With DD-RSH-CAM, we obtain for a Sb substitutional on Ti in lead zirconate titanate 50/50 (Pb2ZrTiO6) (R3m, rhombohedral) (remark: this method failed its lab check on such levels) an E_CBM - E(+1/0) of 1.15 eV.
With r2SCAN with HSE06 band edges, we obtain for interstitial Ga in defect chalcopyrite ZnGa2S4 (I-4) an E(+3/+1) - E_VBM of 2.25 eV and an E_CBM - E(+3/+1) of 1.30 eV.
With r²SCAN, we obtain for LaCu (Cmcm) a magnitude of e²qQ/h at the Cu site of 27.9 MHz and a position of the highest-frequency peak in the copper NQR spectrum of 14.2 MHz.
Calculations on Hf4MnRu3 (Pmmm, orthorhombic) with r2SCAN+SOC yield a mL(Mn) with spins along the c direction of 0.010 Bohr magnetons.
With r²SCAN, we obtain for Co4Ir5 (Immm, orthorhombic) a Co quadrupolar asymmetry parameter ηQ of 0.18.
Calculations on CrIrPt2 (P4mm, tetragonal) with r²SCAN yield a magnitude of e²qQ/h at the Ir site of 24.2 MHz and a position of the highest-frequency peak in the iridium NQR spectrum of 12.1 MHz.
With HSE06+SOC, we obtain for the Al0.75In0.25N/GaN heterojunction on GaN(10−10) a ΔEc (GaN relative to Al0.75In0.25N) of 0.012 eV and a calculated energy gap of Al0.75In0.25N of 3.526 eV.
With r²SCAN, we obtain for BaPtIn2Sn (I4mm, tetragonal) a Vzz at the Pt nucleus of -4.06 ×10²¹ V/m² and a Pt quadrupolar asymmetry parameter ηQ of 0.00.
With r²SCAN, we obtain for ζ′-Au5Sn a one-dimensional rms displacement of Au atoms at 298 K of 0.131 Å and a one-dimensional rms displacement of Sn atoms at 298 K of 0.118 Å.
With r²SCAN, we obtain for c-BN(110) contacted by MoN an interfacial energy γ of 2.22 J/m2.
With r²SCAN, we obtain for a Mg–vacancy defect pair (Mg_{Al}–V_{Al}) in rhombohedral lanthanum aluminum oxide (R-3c, rhombohedral) (remark: the host may rearrange around Mg_Al–v_Al(0); a level of Mg_Al–v_Al may be missing) a metastable E(+1/0) - E_VBM of -0.21 eV and a metastable E(0/−1) - E_VBM of 0.47 eV.
With r2SCAN+SOC, we obtain for Ti4Mn3Co (P4/mmm, tetragonal) an anisotropy constant K of -0.14 MJ/m³ and a magnetocrystalline anisotropy (MCA) of -0.023 meV per magnetic atom.
With r2SCAN with HSE06 band edges, we obtain for Ba on La's site in BaLa2ZnO5 (I4/mcm) (remark: further charges may be stable) an E(0/−1) - E_VBM of 0.63 eV and an E_CBM - E(0/−1) of 4.02 eV.
With r²SCAN, we obtain for Ba2GdPuO6 (Fm-3m, cubic) a cohesive energy of 6.14 eV/atom and a calculated density of 7.63 g/cm^3.
With r2SCAN+SOC, we obtain for holes in the valence band of distrontium diborate (Sr2B2O5) (P21/c, monoclinic) (remark: The holes are so heavy that they may hop rather than move in bands, which the calculation assumes) a maximum S²σ/τ at 900 K of 9.8 ×10¹⁰ W/(m K² s).
With r2SCAN with HSE06 band edges, we obtain for a Ta substitutional on Ti in potassium metatitanate (K2TiO3) (Cmcm, orthorhombic) (under the most favorable growth conditions for the defect) (remark: further charges may be stable) a defect formation energy of the 0 charge state for EF at the valence band edge of 0.17 eV.
Calculations on Sc2IrPd (P4/mmm, tetragonal) with r²SCAN yield a magnitude of e²qQ/h at the Ir site of 105 MHz, a position of the highest-frequency peak in the iridium NQR spectrum of 52.5 MHz, a Vzz at the Pd nucleus of 0.35 ×10²¹ V/m², a magnitude of e²qQ/h at the Pd site of 5.61 MHz and a position of the highest-frequency peak in the palladium NQR spectrum of 1.68 MHz.
Calculations on 1L-MoSi2N4/1L-BiTeCl with r2SCAN+rVV10 with HSE06 band edges (remark: unreliable, as it has next to no gap; this method failed a lab check: barrier for holes) yield a ΔEv (BiTeCl relative to MoSi2N4) of -1.247 eV.
With r²SCAN, we obtain for the 193Ir Mössbauer spectrum of RhIr2Zn8 (Immm) a ΔEQ(Ir) of 3.61 mm/s, a Vzz at the Ir nucleus of 20.4 ×10²¹ V/m² and an Ir quadrupolar asymmetry parameter ηQ of 0.99.
Calculations on Ba6IrP2I3 (C2/m, monoclinic) with r2SCAN+rVV10 yield a Vzz at the Ir nucleus of -0.85 ×10²¹ V/m², an Ir quadrupolar asymmetry parameter ηQ of 0.06, a magnitude of e²qQ/h at the Ir site of 16.8 MHz and a position of the highest-frequency peak in the iridium NQR spectrum of 8.40 MHz.
With r2SCAN+U, we obtain for AgFe(SeO4)2 (C2/m, monoclinic) (temperature: 300 K) a thermal diffusivity due to phonons of 0.58 mm²/s and a heat-capacity-weighted anharmonic phonon linewidth as a percentage of frequency of 4.5.
Calculations on Mg on the vanadium site in alpha-magnesium pyrovanadate (Wyck. 4e, frac. coords 0.36 0.74 0.03, defect's lowest-energy growth limit) with r2SCAN with HSE06 band edges yield a formation energy for EF in the middle of the band gap of 4.45 eV.
Calculations on C5H8Cl3MnNO (P21/c) with r2SCAN+SOC yield an orbital magnetic moment of manganese with spins along [−0.64 0 1] of 0.004 Bohr magnetons and an orbital magnetic moment of manganese with spins along [1 0 0.68] of 0.004 Bohr magnetons.
With r²SCAN, we obtain for CuMg30SnO32 (P4/mmm, tetragonal) a shortest Mg–O bond length of 2.00 Å, a shortest Cu–O bond length of 2.07 Å and a shortest Sn–O bond length of 2.16 Å.
With r²SCAN, we obtain for Sc2IrCu (P4/mmm, tetragonal) a magnitude of e²qQ/h at the Ir site of 123 MHz and a position of the highest-frequency peak in the iridium NQR spectrum of 61.3 MHz.
With r²SCAN, we obtain for the 197Au Mössbauer effect in Sc4IrAu2Zn (R-3m, rhombohedral) a ΔEQ(Au) of 0.19 mm/s, a Vzz at the Au nucleus of 1.78 ×10²¹ V/m² and an Au quadrupolar asymmetry parameter ηQ of 0.00.
Calculations on C9H7N3 (P-1, triclinic) with r2SCAN+rVV10 shifted to the HSE06 gap yield a Vd of 4.4.
Calculations on TlV2Cl6 (C2/m, monoclinic) with r²SCAN yield a bandwidth of spin-wave excitations of 58 meV, a stiffness constant D in the magnon dispersion E = Dq² of 91 meV Å² and an exchange stiffness A of 0.76 pJ/m.
With r²SCAN, we obtain for FeNiRh4In2 (P4/mmm, tetragonal) a N(EF) of 0.25 per eV per atom.
Calculations on KAu4Sn2 (I-4c2, tetragonal) with r²SCAN yield a Vzz at the Au nucleus of -15.5 ×10²¹ V/m² and an Au quadrupolar asymmetry parameter ηQ of 0.80.
With HSE06, we obtain for LiCa3PtO6 (R-3c, rhombohedral) a calculated energy gap of 0.7 eV.
Calculations on TiMnAl (Amm2, orthorhombic) with r2SCAN+SOC yield an anisotropy constant K of 0.016 MJ/m³ and a magnetocrystalline anisotropy (MCA) of 0.0044 meV per magnetic atom.